[PBE+U] alpha′-NaO5V2, geometry optimized from Pmmn: maximum atom-resolved spin moment = 0.645 Bohr magnetons